Simulation summary

DFT-HSE06 gives CoZnK$_{2}$F$_{6}$ (Fm-3m) a calculated minimum direct energy gap of 5.17 eV. DFT-HSE06 gives TlLu2F7 (Cmmm) a calculated minimum direct energy gap of 6.83 eV, a calculated energy gap including spin-orbit interaction of 6.26 eV and a calculated min. direct gap (incl. SOC) of 6.56 eV. DFT-HSE06 gives Tl$_{5}$BrF$_{4}$ (C2/m) a calculated minimum direct energy gap of 2.71 eV, a calculated energy gap including spin-orbit interaction of 2.27 eV and a calculated min. direct gap (incl. SOC) of 2.53 eV. DFT-HSE06 gives YAgTe2 (P-421m) a calculated minimum direct energy gap of 1.49 eV, a calculated energy gap including spin-orbit interaction of 1.38 eV and a calculated min. direct gap (incl. SOC) of 1.41 eV. DFT-HSE06 gives W2MoTe2Se4 (P3m1) a calculated minimum direct energy gap of 1.25 eV, a calculated energy gap including spin-orbit interaction of 1.06 eV and a calculated min. direct gap (incl. SOC) of 1.06 eV. DFT-HSE06 predicts that PuIn$_{2}$RbI$_{6}$ (R3) has a calculated minimum direct energy gap of 1.88 eV. r2SCAN+U predicts that Na2CaUCl8 (P2/m) has a calculated minimum direct energy gap of 1.87 eV and a calculated energy gap including spin-orbit interaction of 1.74 eV. DFT-HSE06 gives Cu$_{3}$Ca$_{2}$O$_{4}$Br$_{2}$ (I4/mmm) a calculated minimum direct energy gap of 3.78 eV.